First-principles data

DFT (PBEsol) predicts that BaMgAu2Ga (space group I-4m2) (remark: without LO-TO splitting) has a highest phonon wavenumber at q = 0 (without LO–TO splitting) of 236 cm-1.

SevenNet-l3i5 (machine-learned potential) predicts that V₁₁Fe (space group No. 71) (remark: without LO-TO splitting) has a highest phonon wavenumber at q = 0 (without LO–TO splitting) of 236 cm-1.

DFT (r2SCAN) gives SrAu₂P (space group No. 119) (remark: without LO-TO splitting) a highest phonon wavenumber at q = 0 (without LO–TO splitting) of 313 cm-1.

DFT (PBEsol) predicts that Ta₄Ru₅Zn (space group No. 123) (remark: without LO-TO splitting) has a highest phonon wavenumber at q = 0 (without LO–TO splitting) of 222 cm-1.

vdW-DF2 predicts that NaF₃ (space group No. 166) (remark: without LO-TO splitting) has a highest phonon wavenumber at q = 0 (without LO–TO splitting) of 470 cm-1.

DFT (PBEsol) predicts that Mn₄FeAl₅ (space group No. 123) (remark: without LO-TO splitting) has a highest phonon wavenumber at q = 0 (without LO–TO splitting) of 359 cm-1.

SevenNet-l3i5 (machine-learned potential) gives FePdAl2 (space group P4/mmm) (remark: without LO-TO splitting) a highest phonon wavenumber at q = 0 (without LO–TO splitting) of 390 cm-1.

PET-OMAD-S (machine-learned potential) predicts that Nb4GaC2P (space group P-6m2) (remark: without LO-TO splitting) has a highest phonon wavenumber at q = 0 (without LO–TO splitting) of 624 cm-1.

DFT (PBEsol) predicts that Pd₂PtSn₂ (space group No. 36) (remark: without LO-TO splitting) has a highest phonon wavenumber at q = 0 (without LO–TO splitting) of 197 cm-1.

PET-OMAD-S (machine-learned potential) gives Ca₂YAu₃ (space group No. 65) (remark: without LO-TO splitting) a highest phonon wavenumber at q = 0 (without LO–TO splitting) of 194 cm-1.

MACE-MPA-0 (machine-learned potential) gives Ti₄AuGaC₂ (space group No. 187) (remark: without LO-TO splitting) a highest phonon wavenumber at q = 0 (without LO–TO splitting) of 514 cm-1.

PET-OMAD-S (machine-learned potential) gives CaSc2In3 (space group P4/mmm) (remark: without LO-TO splitting) a highest phonon wavenumber at q = 0 (without LO–TO splitting) of 188 cm-1.

r²SCAN+D3(BJ) gives TaMnTe₂ (space group No. 14) (remark: without LO-TO splitting) a highest phonon wavenumber at q = 0 (without LO–TO splitting) of 338 cm-1.

DFT (PBEsol) gives ScRuIn (space group No. 189) (remark: without LO-TO splitting) a highest phonon wavenumber at q = 0 (without LO–TO splitting) of 239 cm-1.

SevenNet-0 (machine-learned potential) predicts that MgLaIrGe₂ (space group No. 119) (remark: without LO-TO splitting) has a highest phonon wavenumber at q = 0 (without LO–TO splitting) of 283 cm-1.

DFT (PBEsol) gives TaIr (space group No. 123) (remark: without LO-TO splitting) a highest phonon wavenumber at q = 0 (without LO–TO splitting) of 179 cm-1.

DFT (PBEsol) predicts that La₂ZnIn (space group No. 123) (remark: without LO-TO splitting) has a highest phonon wavenumber at q = 0 (without LO–TO splitting) of 118 cm-1.

DFT (PBEsol) gives Pd₂AsSe (space group No. 14) (remark: without LO-TO splitting) a highest phonon wavenumber at q = 0 (without LO–TO splitting) of 219 cm-1.

rVV10 predicts that In₂Sb₂Se₃Te₃ (space group No. 12) (remark: without LO-TO splitting) has a highest phonon wavenumber at q = 0 (without LO–TO splitting) of 174 cm-1.

rVV10 predicts that In₂TeS (space group No. 160) (remark: without LO-TO splitting) has a highest phonon wavenumber at q = 0 (without LO–TO splitting) of 219 cm-1.

DFT (PBEsol) predicts that AuGaS2 (space group Cc) (remark: without LO-TO splitting) has a highest phonon wavenumber at q = 0 (without LO–TO splitting) of 393 cm-1.

rVV10 gives Mo₂S₃Te (space group No. 10) (remark: without LO-TO splitting) a highest phonon wavenumber at q = 0 (without LO–TO splitting) of 417 cm-1.

DFT (PBEsol) predicts that Cs₂CuAuI₆ (space group No. 139) (remark: without LO-TO splitting) has a highest phonon wavenumber at q = 0 (without LO–TO splitting) of 258 cm-1.

MACE-MPA-0 (machine-learned potential) predicts that Pt₄PdNi₅ (space group No. 123) (remark: without LO-TO splitting) has a highest phonon wavenumber at q = 0 (without LO–TO splitting) of 229 cm-1.

PET-OMat-S (machine-learned potential) predicts that Fe₅Pt₄Pd (space group No. 10) (remark: without LO-TO splitting) has a highest phonon wavenumber at q = 0 (without LO–TO splitting) of 278 cm-1.

DFT (PBEsol) predicts that Rb₂ZnAsH (space group No. 11) (remark: without LO-TO splitting) has a highest phonon wavenumber at q = 0 (without LO–TO splitting) of 1290 cm-1.

MEAM (force field) predicts that TiPt₇ (space group No. 139) (remark: without LO-TO splitting) has a highest phonon wavenumber at q = 0 (without LO–TO splitting) of 295 cm-1.

DFT (PBEsol) gives HfTa₂Al₂ (space group No. 127) (remark: without LO-TO splitting) a highest phonon wavenumber at q = 0 (without LO–TO splitting) of 463 cm-1.

DFT (PBEsol) predicts that MgSnP (space group P4/nmm) (remark: without LO-TO splitting) has a highest phonon wavenumber at q = 0 (without LO–TO splitting) of 366 cm-1.

DFT (PBEsol) predicts that Cs₃RbK₂Sb₂ (space group No. 156) (remark: without LO-TO splitting) has a highest phonon wavenumber at q = 0 (without LO–TO splitting) of 117 cm-1.

DFT (r2SCAN) gives TlNi₃O₆ (space group No. 12) (remark: without LO-TO splitting) a highest phonon wavenumber at q = 0 (without LO–TO splitting) of 640 cm-1.

MACE-MPA-0 (machine-learned potential) gives Pt₃CuAl₂ (space group No. 123) (remark: without LO-TO splitting) a highest phonon wavenumber at q = 0 (without LO–TO splitting) of 302 cm-1.